First-principles data

CaAl2ThO6 (space group #26) by DFT-r2SCAN -> energy of formation -3.55 eV/atom
NbRh (space group P4/mmm) by DFT-r2SCAN -> energy of formation -0.45 eV/atom
PdPt4Ag5F2 (space group P-3m1) by DFT-r2SCAN -> energy of formation -0.38 eV/atom
ordered Zr0.5Ti0.5C (space group #166) by DFT-r2SCAN -> energy of formation -0.93 eV/atom